First-principles data

Compound, Space group, Case, Method, Density of states within about 0.2 eV of the Fermi level [states/eV per atom]
HfRh3(111) surface, Pm-3m, thickness t = 6.8 Å, optB86b-vdW, 1.169
TaNbN2, P-6m2, "(11-20) surface, 7.4 Å film", PBE, 0.537